DFT results

Q: What does r²SCAN give for RuSr2Na3O6 in No. 12?
A: The spacing between the uppermost valence band and the next one of like spin is 0.02 eV.

Task: estimate the r2SCAN+rVV10 result for C8H10Cu2F4N4O2 in No. 14.
Answer: spacing between the uppermost valence band and the next one of like spin 0.19 eV

Task: estimate the r2SCAN+U result for MnPO4 in P-1.
Answer: spacing between the uppermost valence band and the next one of like spin 0.47 eV

Q: What does r2SCAN+rVV10 give for HgGdKTe3 in No. 63?
A: The spacing between the uppermost valence band and the next one of like spin is 0.10 eV.

Q: What does r²SCAN give for Cu2BiNaF8 in No. 97?
A: The spacing between the uppermost valence band and the next one of like spin is 0.00 eV.

Task: estimate the r²SCAN result for Cs3CuHg2F9 in C2/m.
Answer: spacing between the uppermost valence band and the next one of like spin 0.53 eV

Task: estimate the r2SCAN+U result for LaFeF6 in Fm-3m.
Answer: spacing between the uppermost valence band and the next one of like spin 0.01 eV

Q: What does r²SCAN give for ReLiNaF6 in No. 163?
A: The spacing between the uppermost valence band and the next one of like spin is 0.00 eV.

Q: What does r²SCAN give for IrMgBaO6 in No. 149?
A: The spacing between the uppermost valence band and the next one of like spin is 0.73 eV.

Q: What does r2SCAN+U give for Mn2CuTl3Cl9 in No. 12?
A: The spacing between the uppermost valence band and the next one of like spin is 0.23 eV.

Task: estimate the r2SCAN+U result for MoSrAsO6 in No. 149.
Answer: spacing between the uppermost valence band and the next one of like spin 1.59 eV

Task: estimate the r2SCAN+rVV10 result for MnCa2Sb2 in No. 36.
Answer: spacing between the uppermost valence band and the next one of like spin 0.01 eV